Calculated properties

Calculations on an O atom (bonded to 3 Ga; 3.82 Å from the defect) at interstitial H (charge -1; as H on metal; nearest metals Ga at 1.5 Å, Ga at 1.8 Å, Ga at 3.0 Å, Ga at 3.1 Å and Ga at 3.2 Å) in amorphous Ga-Zn mixed oxide with a molar Ga-to-Zn ratio of 5:1 with r²SCAN (remark: not checked against measurements; a learned potential made the glass; usually not the lowest form at this charge; without the cell's charged background, about 0.2 eV higher per unit of positive charge; with the core hole its sign may differ) yield an initial-state O 1s binding-energy shift (relative to its element's mean in the defect-free film) of -0.16 eV and an initial-state O 1s binding-energy shift (relative to the same atom without the defect) of -0.25 eV.
With r²SCAN, we obtain for an O atom (bonded to 1 Ga and 3 Zn; 3.87 Å from the defect) at interstitial H (charge +1; as a hydroxyl; nearest metals Ga at 2.4 Å, Zn at 2.5 Å, Zn at 2.6 Å, Zn at 2.8 Å and Ga at 2.9 Å) in amorphous In-Ga-Zn oxide (In:Ga:Zn = 1:1:2) (remark: not checked against measurements; a learned potential made the glass; without the cell's charged background, about 0.2 eV higher per unit of positive charge; with the core hole its sign may differ) an initial-state O 1s binding-energy shift (relative to its element's mean in the defect-free film) of -0.04 eV and an initial-state O 1s binding-energy shift (relative to the same atom without the defect) of 0.13 eV.
With r²SCAN, we obtain for an O atom (bonded to 4 Zn; 3.02 Å from the defect) at an O vacancy holding one H (charge -1; as H on metal; the missing O was bonded to 1 In and 3 Zn; nearest metals In at 1.4 Å, Zn at 1.8 Å, Zn at 2.1 Å, Zn at 2.7 Å and Zn at 3.3 Å) in amorphous In-Zn mixed oxide with a molar In-to-Zn ratio of 1:3 (remark: not checked against measurements; a learned potential made the glass; it may ionize in a larger cell; metals trap two of the electrons, and in HSE06 such forms are almost never as stable as charge +1; without the cell's charged background, about 0.2 eV higher per unit of positive charge; with the core hole its sign may differ) an initial-state O 1s binding-energy shift (relative to its element's mean in the defect-free film) of -0.42 eV and an initial-state O 1s binding-energy shift (relative to the same atom without the defect) of 0.12 eV.
Calculations on an O atom (bonded to 1 Ga and 2 Zn; 3.72 Å from the defect) at interstitial H (charge -1; as a hydroxyl; nearest metals Zn at 2.4 Å, Ga at 2.5 Å, Ga at 2.7 Å, Zn at 2.9 Å and Zn at 2.9 Å) in InGaZnO4 in the amorphous state with r²SCAN (remark: not checked against measurements; a learned potential made the glass; it may ionize in a larger cell; metals trap two of the electrons, and in HSE06 such forms are almost never as stable as charge +1; without the cell's charged background, about 0.2 eV higher per unit of positive charge; with the core hole its sign may differ) yield an initial-state O 1s binding-energy shift (relative to its element's mean in the defect-free film) of -0.11 eV and an initial-state O 1s binding-energy shift (relative to the same atom without the defect) of 0.07 eV.
With r²SCAN, we obtain for an O atom (bonded to 1 In, 1 Ga and 2 Zn; 3.16 Å from the defect) at interstitial H (charge +1; as a hydroxyl; nearest metals In at 2.5 Å, In at 2.7 Å, In at 2.7 Å, In at 2.9 Å and Ga at 2.9 Å) in amorphous In-Ga-Zn oxide (In:Ga:Zn = 3:2:1) (remark: not checked against measurements; a learned potential made the glass; without the cell's charged background, about 0.2 eV higher per unit of positive charge; with the core hole its sign may differ) an initial-state O 1s binding-energy shift (relative to its element's mean in the defect-free film) of 0.28 eV and an initial-state O 1s binding-energy shift (relative to the same atom without the defect) of 0.36 eV.
With r²SCAN, we obtain for an O vacancy holding two H (charge +2) in amorphous In-Ga mixed oxide with a molar In-to-Ga ratio of 1:1 (remark: not checked against measurements; a learned potential made the glass; without the cell's charged background, about 0.2 eV higher per unit of positive charge; with the core hole its sign may differ; some sites aren't minima in HSE06) an initial-state O 1s binding-energy shift (averaged over the O other than a hydroxyl's within 4 Å of the defect, relative to the same atoms without it, mean over 4 sites) of 0.20 eV, an initial-state O 1s binding-energy shift (averaged over the O other than a hydroxyl's within 4 Å of the defect, relative to the same atoms without it, lowest of 4 sites) of 0.13 eV and an initial-state O 1s binding-energy shift (averaged over the O other than a hydroxyl's within 4 Å of the defect, relative to the same atoms without it, highest of 4 sites) of 0.29 eV.
Calculations on an O atom (bonded to 1 In and 2 Ga; 2.84 Å from the defect) at an O vacancy holding one H (charge -1; as H on metal; the missing O was bonded to 3 In and 1 Ga; nearest metals Ga at 1.3 Å, In at 1.7 Å, In at 2.6 Å, In at 2.6 Å and In at 3.7 Å) in amorphous In-Ga mixed oxide with a molar In-to-Ga ratio of 3:1 with r²SCAN (remark: not checked against measurements; a learned potential made the glass; metals trap two of the electrons, and in HSE06 such forms are almost never as stable as charge +1; without the cell's charged background, about 0.2 eV higher per unit of positive charge; with the core hole its sign may differ) yield an initial-state O 1s binding-energy shift (relative to its element's mean in the defect-free film) of 0.28 eV and an initial-state O 1s binding-energy shift (relative to the same atom without the defect) of -0.06 eV.
With r²SCAN, we obtain for an O atom (neighbours Zn at 1.85 Å (which has 3 O), In at 2.09 Å (5 O), Zn at 2.10 Å (4 O), Zn at 2.22 Å (4 O); 2.76 Å from the defect) at an O vacancy (charge 0; the missing O was bonded to 2 In and 3 Zn; nearest metals Zn at 1.7 Å, In at 2.0 Å, Zn at 2.2 Å, Zn at 2.6 Å and In at 2.6 Å) in amorphous In-Zn oxide (In:Zn = 1:1) (remark: not checked against measurements; a learned potential made the glass; with the core hole its sign may differ) an initial-state O 1s binding-energy shift (relative to its element's mean in the defect-free film) of 0.77 eV and an initial-state O 1s binding-energy shift (relative to the same atom without the defect) of 0.35 eV.
With r²SCAN, we obtain for an O atom (bonded to 2 Ga and 1 Zn; 2.92 Å from the defect) at an O vacancy holding two H (charge 0; as two H on metals; the missing O was bonded to 3 Ga; nearest metals Ga at 1.9 Å, Ga at 2.0 Å, Ga at 2.4 Å, Ga at 3.3 Å and Ga at 3.4 Å) in amorphous Ga-Zn mixed oxide with a molar Ga-to-Zn ratio of 2:1 (remark: not checked against measurements; a learned potential made the glass; with the core hole its sign may differ) an initial-state O 1s binding-energy shift (relative to its element's mean in the defect-free film) of 0.19 eV and an initial-state O 1s binding-energy shift (relative to the same atom without the defect) of -0.13 eV.
With r²SCAN, we obtain for an O atom (bonded to 1 In, 2 Ga and 1 Zn; to 1 In and 3 Ga without the defect; 2.59 Å from the defect) at an O vacancy holding one H (charge -1; as H on metal; the missing O was bonded to 1 In, 2 Ga and 1 Zn; nearest metals Zn at 1.5 Å, Ga at 1.8 Å, Ga at 2.1 Å, Zn at 2.6 Å and In at 3.6 Å) in amorphous mixed oxide of indium, gallium and zinc in the atomic proportions 2:3:1 (remark: not checked against measurements; a learned potential made the glass; metals trap two of the electrons, and in HSE06 such forms are almost never as stable as charge +1; without the cell's charged background, about 0.2 eV higher per unit of positive charge; with the core hole its sign may differ) an initial-state O 1s binding-energy shift (relative to its element's mean in the defect-free film) of -0.32 eV and an initial-state O 1s binding-energy shift (relative to the same atom without the defect) of -0.06 eV.
With r²SCAN, we obtain for an O atom (bonded to 3 In; 2.73 Å from the defect) at interstitial H (charge -1; as a hydroxyl; nearest metals Zn at 2.3 Å, In at 2.4 Å, In at 2.7 Å, In at 2.8 Å and In at 3.0 Å) in amorphous mixed oxide of indium, gallium and zinc in the atomic proportions 3:1:2 (remark: not checked against measurements; a learned potential made the glass; metals trap two of the electrons, and in HSE06 such forms are almost never as stable as charge +1; includes a lasting rearrangement of the glass; without the cell's charged background, about 0.2 eV higher per unit of positive charge; with the core hole its sign may differ) an initial-state O 1s binding-energy shift (relative to its element's mean in the defect-free film) of 0.07 eV and an initial-state O 1s binding-energy shift (relative to the same atom without the defect) of 0.32 eV.
With r²SCAN, we obtain for an O atom (bonded to 2 In and 2 Zn; 3.15 Å from the defect) at interstitial H (charge -1; as a hydroxyl; nearest metals Zn at 2.5 Å, In at 2.6 Å, In at 2.6 Å, Zn at 2.9 Å and Ga at 3.0 Å) in amorphous mixed oxide of indium, gallium and zinc in the atomic proportions 2:2:1 (remark: not checked against measurements; a learned potential made the glass; metals trap two of the electrons, and in HSE06 such forms are almost never as stable as charge +1; includes a lasting rearrangement of the glass; without the cell's charged background, about 0.2 eV higher per unit of positive charge; with the core hole its sign may differ) an initial-state O 1s binding-energy shift (relative to its element's mean in the defect-free film) of -0.11 eV and an initial-state O 1s binding-energy shift (relative to the same atom without the defect) of 0.07 eV.